| Formula | Symmetry | System | Theory | Result |
|---|---|---|---|---|
| Mo8O15N | P1 | - | DFT (PBEsol) | shear modulus G 124 GPa; Young's modulus of elasticity 325 GPa |
| Cd4Zn3Be13Te20 | No. 115 | - | r2SCAN+rVV10 | E_form -0.4 eV/atom |
| HgZn5Si6As12 | No. 82 | gap: own, wavelength: 800, thickness: 500 | r2SCAN with independent particles and r2SCANh's gap, at 800 nm | sub-direct-gap refractive index n(800 nm) 3.51; birefringence at 800 nm (if below the direct band gap) 0.027 |
| Ca3YAlGeTe2O14 | C2/m | - | G0W0@r2SCAN (with r2SCAN's spin-orbit coupling added) | calculated minimum direct band gap (G0W0+SOC) 4.78 eV; calculated ΔE_g (direct minus fundamental, SOC-corrected G0W0) 0.36 eV |
| Rh8Zn3Si5 | No. 6 | - | r2SCAN meta-GGA | calculated band gap E_g 0.0 eV |
| Cs3VO4 | Pmmn | (001) surface | r2SCAN meta-GGA | ionization potential 4.6 eV |
| Ag4CuI5 | C2/m | - | r2SCAN+rVV10 | vdW-corrected r2SCAN ω_min over optical modes at Γ and cell-doubling modes 14 cm-1 |
| (001)-oriented MgHgZnP2 surface | No. 142 | - | r2SCAN meta-GGA | surface energy γ 0.5 J m-2 |